At the ωB97M-V/SMD//B3LYP-D4 level, the SiF₃-Ge(GeH₃)₃ + CH3C(O)OOH reaction in water (Si-Ge bond oxidation, cluster model of SiGe) (3 additional explicit waters, etchant concentration 1 mol L⁻¹, via a stepwise oxidation mechanism, not the lowest route located) (remark: this method missed its lab check; ωB97M-V's barriers for Ge and SiGe are far above those from measured etch rates) shows a Gibbs energy barrier at 25 °C (largest rise from the reactants or any minimum reached first) of 55.2 kJ/mol.
According to r2SCAN-D4/SMD//B3LYP-D4, the aqueous oxidation of the Si-Si bond of SiH(OSiH3)2-SiH3 (a cluster model of silicon's native oxide) by HO2⁻ (3 further explicit waters, etchant at 1 mol/L, multistep oxidation) (remark: this method missed its lab check) has a Gibbs energy barrier at 25 °C (largest rise from the reactants or any minimum reached first) of 16.4 kJ/mol and a log10 of the Eyring rate per bond in s⁻¹ (25 °C, 1 mol/L of etchant) of 9.9.
At the DLPNO-CCSD(T)/CBS//B3LYP-D4 plus ωB97M-V/SMD solvation level, HF/H₃O⁺ cleavage of the Si–H bond of the silicon model cluster SiH₂(SiH₃)–H in water (adduct-free direct pathway, 1 M etchant as a preformed complex, 3 added explicit waters) (remark: this method missed its lab check) shows a Gibbs energy barrier at 25 °C (largest rise from the reactants or any minimum reached first) of 108.9 kJ/mol and a log10 of the Eyring rate per bond in s⁻¹ (25 °C, 1 mol/L of preassociated etchant) of -6.3.
According to ωB97M-V/SMD//B3LYP-D4, the aqueous cleavage of the Si-Si bond of Si(SiH3)(OH)2-SiH3 (a cluster model of silicon) by water (4 further explicit waters, in pure water, direct path with no adduct) (remark: this method missed its lab check) has a Gibbs energy barrier at 25 °C (largest rise from the reactants or any minimum reached first) of 88.2 kJ/mol and a log10 of the Eyring rate per bond in s⁻¹ (25 °C, in pure water) of -2.7.